Calculations on a B₄Ir₄Tb(001) slab (space group #86) (terminated by Ir₂B₂ over Tb) with DFT-r2SCAN yield an outward displacement of the outermost B atoms relative to the slab centre of -0.17 Å and an outward displacement of the outermost Ir atoms relative to the slab centre of -0.22 Å.